| crystal | space group | case | theory | result |
|---|---|---|---|---|
| Al₃Fe₄(001) | I4/mmm | - | r2SCAN | surface energy 1.3 J/m2 |
| CrBi₁₄O₂₄ | P1 | neutral O vacancy (V_O), O-rich limit | r2SCAN | formation energy 3.0 eV |
| B1 CaO | - | substitutional Mn impurity at the Ca site (Mn_Ca) | the study of a defect in HSE06 (with r2SCAN's lattice and size correction) | defect's donor level by HSE06, below the conduction-band bottom 3.41 eV; defect's deepest level by HSE06, from the nearer band edge 1.90 eV |
| monoclinic CoGe | - | Ne at an interstitial site (Neᵢ) | r2SCAN | change of the cell's net moment with one Ne atom added 3.67 μB |
| ZnMg₂As₂ | P3m1 | - | r2SCAN+rVV10 | electrons' distance to the next band at their edge 1.38 eV; holes' least distance to the next band, among the states near their edge 0.02 eV; hole mass in the lightest direction 0.18 mₑ; hole mass in the heaviest direction 1.30 mₑ; distance from the holes' edge to the other spin's 0.00 eV; holes' distance to the next band at their edge 0.11 eV |
| Rh₂FeTe₄ | C2/m | - | r2SCAN+rVV10 | volume 24 Å³/atom |
| MgNi2Sn | P63/mmc | no spin | r2SCAN | density 7.06 g/cm³; cohesive energy 3.74 eV/atom; states at Fermi level 0.58 per eV per atom |
| Ga10Sn2O19 | Cmc21 | - | HSE06 | volume 13 Å³/atom |
| GaAg₂BS₄ | I4̄ | - | r2SCAN+rVV10 | shear modulus 17 GPa; Young's modulus 48 GPa |
| AlTa₃N(023) | Cmcm | - | r2SCAN | work function 4.1 eV |
| Cu₃BaSi₂(110) | Cmcm | slab: large | r2SCAN | adsorption energy of H by r2SCAN -0.62 eV; adsorption energy of O by r2SCAN -1.72 eV; adsorption energy of H less that of O by r2SCAN 1.10 eV |
| Mg8Sc15SbO32 | R-3m | - | r2SCAN0 | net magnetic moment 0.0 μB/atom |